monoclinic ZrO2 in P21/c, Ca on Zr's site next to Cl on O's site, charge -2, spin 1/2, on the O site with 3 Zr at a mean 2.09 Å, about C1 symmetry, nucleus: Cl with 2 Zr at 2.44 to 2.47 Å, 3 O at 2.62 to 2.78 Å and 1 Ca at 2.66 Å, part of the defect, 2.47 Å from the atom with the most spin by DD-PBE0 on HSE06 geometries (remark: the isotropic part lacks core polarization) => isotropic ³⁵Cl hyperfine coupling a -2.09 MHz, axial ³⁵Cl hyperfine coupling b (A∥ = a + 2b) -0.36 MHz